| formula | method | remark | n-type Schottky barrier [eV] | p-type Schottky barrier [eV] |
|---|---|---|---|---|
| P6322 Ni3N(10-11) on F-43m AlSb(110) | r²SCAN+rVV10 with HSE06 band edges | this method failed a lab check: a barrier's change between two metals on one substrate | 0.824 | 0.730 |
| Mn5Si3-type Ti5Si3(10-10)/rhombohedral Al2O3(01-12) interface | r²SCAN+rVV10 with HSE06 band edges | this method failed a lab check: a barrier's change between two metals on one substrate | 3.10 | 5.10 |
| orthorhombic NiSi(011)/tetragonal GeO2(101) interface, coincidence cell 2 | r²SCAN+rVV10 with HSE06 band edges | this method failed a lab check: a barrier's change between two metals on one substrate | 0.413 | 3.34 |
| trigonal SiTe2(10-10)/NaCl-type KH(100) interface | r²SCAN+rVV10 with HSE06 band edges | this method failed a lab check: a barrier's change between two metals on one substrate | 3.77 | 0.739 |